First-principles data

rSCAN run on orthorhombic Au1 Pd1 Sn8 (No. 21) finished: calculated band-gap energy = 0.00 eV